Computed values

GdRu (Pm-3m) | r²SCAN | density 10.78 g/cm³ | cohesive energy 5.37 eV/atom | states at Fermi level 0.62 per eV per atom
CdCsLiSe2 (I-4m2) | r²SCAN | density 4.74 g/cm³ | energy above competing phases -39 meV/atom | cohesive energy 2.93 eV/atom
CuNa2Se4Ta (I222) | r²SCAN | density 4.05 g/cm³ | energy above competing phases 55 meV/atom | cohesive energy 3.95 eV/atom
MnSeO3 (Pnma) | r2SCAN+U+rVV10 | density 4.95 g/cm³ | energy above competing phases -11 meV/atom
BeLaNi8Si4 (I4/mcm) | r²SCAN | density 7.16 g/cm³ | energy above competing phases 6 meV/atom | cohesive energy 5.17 eV/atom | states at Fermi level 0.69 per eV per atom
P3Rh2Sb3 (R-3) | r²SCAN | density 6.71 g/cm³ | energy above competing phases 122 meV/atom | cohesive energy 4.02 eV/atom
CsNiCrF6 (F-43m) | PBE | density 4.39 g/cm³ | cohesive energy 4.11 eV/atom
K2NaS3Sb (Cc) | r²SCAN | density 2.70 g/cm³ | energy above competing phases 25 meV/atom | cohesive energy 3.13 eV/atom
Ac2MgO6Zr (R-3) | r²SCAN | density 8.03 g/cm³ | cohesive energy 6.74 eV/atom
As2BaO6 (P-31m) | r²SCAN | density 5.22 g/cm³ | energy above competing phases -48 meV/atom | cohesive energy 4.67 eV/atom
NbO4W (P21) | r²SCAN | density 8.24 g/cm³ | energy above competing phases 52 meV/atom | cohesive energy 6.72 eV/atom
CaMnN2 (R-3m) | r²SCAN | density 4.72 g/cm³ | cohesive energy 4.58 eV/atom